{"compound": "4H-silicon carbide", "system": "F-vacancy pair (F_{C}–Vac_{C}), hexagonal and quasi-cubic C sites, net spin 0 μB at charge +1 and 1 μB at charge 0, metastable configuration at charge 0", "method": "DD-r2SCAN", "remark": "it has rearranged away from the named sites", "transition level ε(+1/0) measured from the VBM [eV]": 2.46, "transition level ε(+1/0) measured down from the CBM [eV]": 1.05}